DFT results

- InB2AsBi2 (#8): GGA-PBEsol electronic DOS in a window of about ±0.2 eV centered on the Fermi energy 0.340 states/eV per atom
- PtNi3GeSi3 (#6), +1.5% (001) biaxial strain: GGA-PBEsol electronic DOS in a window of about ±0.2 eV centered on the Fermi energy 0.269 states/eV per atom, energy difference ΔE with respect to the unstrained lattice 4.753 meV per atom, mean in-plane stress σ∥ (positive = tensile) 3.793 GPa
- hexagonal close-packed osmium, at a pressure of 5 GPa: GGA-PBEsol electronic DOS in a window of about ±0.2 eV centered on the Fermi energy 0.581 states/eV per atom, average band velocity magnitude at EF 8.090 10⁵ m/s, melting point 3545 K; vs experimental value: Os (P63/mmc) at ambient pressure: melting point = 3000 °C, or 3273 K (uncertainty 100 C)
- WPCl (P-6m2), at 2 GPa: PBE+D3(BJ) electronic DOS in a window of about ±0.2 eV centered on the Fermi energy 0.631 states/eV per atom
- niobium(IV) selenide (NbSe2), free-standing 2D crystal: GGA-PBEsol electronic DOS in a window of about ±0.2 eV centered on the Fermi energy 0.867 states/eV per atom
- Si3GeSn2 (#22): GGA-PBE electronic DOS in a window of about ±0.2 eV centered on the Fermi energy 0.425 states/eV per atom
- RuNiAl2 intermetallic (#123): GGA-PBEsol electronic DOS in a window of about ±0.2 eV centered on the Fermi energy 0.352 states/eV per atom, average band velocity magnitude at EF 5.273 10⁵ m/s, Voigt–Reuss–Hill shear modulus 110.4 GPa, Young's modulus E in the Hill approximation 278.1 GPa, stiffness matrix element C11 303.3 GPa, stiffness matrix element C12 142.5 GPa
- ZrVTe8 (P422), +1% uniaxial strain along [110], other dimensions held: GGA-PBEsol electronic DOS in a window of about ±0.2 eV centered on the Fermi energy 0.388 states/eV per atom, DOS spin polarization near EF 17.93 %, highest spin moment of any atom 0.618 μ_B, energy difference ΔE with respect to the unstrained lattice 0.739 meV per atom, uniaxial stress (+ tensile, − compressive) 0.789 GPa
- TiSnSe4 (titanium tin selenide), free-standing 2D crystal: PBE+SOC electronic DOS in a window of about ±0.2 eV centered on the Fermi energy 0.244 states/eV per atom
- Nb2CoCuSn2 intermetallic (#156), uniaxial [1-100] strain of +1.5%: GGA-PBEsol electronic DOS in a window of about ±0.2 eV centered on the Fermi energy 0.817 states/eV per atom, energy difference ΔE with respect to the unstrained lattice 1.558 meV per atom, uniaxial stress (+ tensile, − compressive) 1.761 GPa
- beta-Sn-type indium monoantimonide, -1% (001) biaxial strain: DFT-LDA electronic DOS in a window of about ±0.2 eV centered on the Fermi energy 0.412 states/eV per atom, average band velocity magnitude at EF 11.67 10⁵ m/s
- cubic dicopper telluride, at a pressure of 3 GPa: PW91+SOC (remark: doubtful) electronic DOS in a window of about ±0.2 eV centered on the Fermi energy 0.047 states/eV per atom
- LaTiGe (P4/nmm), on the lattice of YTiGe: GGA-PBEsol electronic DOS in a window of about ±0.2 eV centered on the Fermi energy 1.121 states/eV per atom
- RhCo3 (Pmm2), -3% uniaxial strain along [001]: GGA-PBE electronic DOS in a window of about ±0.2 eV centered on the Fermi energy 1.063 states/eV per atom, average band velocity magnitude at EF 2.854 10⁵ m/s, DOS spin polarization near EF -39.18 %, highest spin moment of any atom 1.787 μ_B, energy difference ΔE with respect to the unstrained lattice 9.774 meV per atom, uniaxial stress (+ tensile, − compressive) -8.722 GPa
- Hf2ZrTi2N5 (hafnium zirconium titanium nitride) (#44), +1.6% (100) biaxial strain: PW91 electronic DOS in a window of about ±0.2 eV centered on the Fermi energy 0.408 states/eV per atom
- CuGaO2 (P63/mmc), on the lattice of CuInO2: GGA-PBE (remark: doubtful) electronic DOS in a window of about ±0.2 eV centered on the Fermi energy 0.061 states/eV per atom
- V2W3 intermetallic (#12), uniaxial [001] strain of +2.4%: LAK electronic DOS in a window of about ±0.2 eV centered on the Fermi energy 0.617 states/eV per atom
- HfPtTe4 (P2/m): optB88-vdW electronic DOS in a window of about ±0.2 eV centered on the Fermi energy 0.362 states/eV per atom
- hafnium(IV) telluride (HfTe2) (#164), +2% biaxial strain in (0001), no Poisson relaxation: PBE+D3(BJ) electronic DOS in a window of about ±0.2 eV centered on the Fermi energy 0.261 states/eV per atom, average band velocity magnitude at EF 4.410 10⁵ m/s, energy difference ΔE with respect to the unstrained lattice 6.313 meV per atom, mean in-plane stress σ∥ (positive = tensile) 1.681 GPa
- PbGeCTe (#160), keeping the PbGeCSe lattice: rev-vdW-DF2 electronic DOS in a window of about ±0.2 eV centered on the Fermi energy 0.240 states/eV per atom, average band velocity magnitude at EF 12.18 10⁵ m/s
- Ti2MnFe intermetallic (#123), +1.5% (001) biaxial strain: LDA (VWN) electronic DOS in a window of about ±0.2 eV centered on the Fermi energy 0.797 states/eV per atom, average band velocity magnitude at EF 3.242 10⁵ m/s, DOS spin polarization near EF -21.01 %, highest spin moment of any atom 0.454 μ_B
- rutile tungsten(IV) oxide: GGA-PBEsol electronic DOS in a window of about ±0.2 eV centered on the Fermi energy 0.287 states/eV per atom
- RuCo3Si4 (ruthenium cobalt silicide) (#146), +3% (0001) biaxial strain: GGA-PBE electronic DOS in a window of about ±0.2 eV centered on the Fermi energy 0.634 states/eV per atom, DOS spin polarization near EF -51.16 %, highest spin moment of any atom 0.278 μ_B, mean in-plane stress σ∥ (positive = tensile) 9.651 GPa
- bcc copper: GGA-PBE electronic DOS in a window of about ±0.2 eV centered on the Fermi energy 0.310 states/eV per atom, average band velocity magnitude at EF 10.84 10⁵ m/s
- Mn2STe (#11), uniaxial [001] strain of -1.6%: GGA-PBE (remark: doubtful) electronic DOS in a window of about ±0.2 eV centered on the Fermi energy 0.092 states/eV per atom
- HfZr2TiSi4 (hafnium zirconium titanium silicide) (#25), at a pressure of 3 GPa: GGA-PBEsol electronic DOS in a window of about ±0.2 eV centered on the Fermi energy 0.413 states/eV per atom
- MnFePd6 (P4/mmm): MS2 electronic DOS in a window of about ±0.2 eV centered on the Fermi energy 0.646 states/eV per atom, DOS spin polarization near EF -26.56 %, highest spin moment of any atom 4.027 μ_B
- ZrNbAg2 intermetallic (#38): r2SCAN meta-GGA electronic DOS in a window of about ±0.2 eV centered on the Fermi energy 0.872 states/eV per atom, average band velocity magnitude at EF 3.472 10⁵ m/s
- Ru3Pt (P-6m2): GGA-PBEsol electronic DOS in a window of about ±0.2 eV centered on the Fermi energy 1.045 states/eV per atom
- L12 Fe3Ni: GGA-PBEsol electronic DOS in a window of about ±0.2 eV centered on the Fermi energy 1.416 states/eV per atom, average band velocity magnitude at EF 2.594 10⁵ m/s, DOS spin polarization near EF 16.14 %, highest spin moment of any atom 1.814 μ_B
- Co4HfZrSi4 (cobalt hafnium zirconium silicide) (#12): GGA-PBEsol electronic DOS in a window of about ±0.2 eV centered on the Fermi energy 0.523 states/eV per atom
- W2Co2CuAl3 intermetallic (#47), -0.75% (100) biaxial strain: r2SCAN+rVV10 electronic DOS in a window of about ±0.2 eV centered on the Fermi energy 0.736 states/eV per atom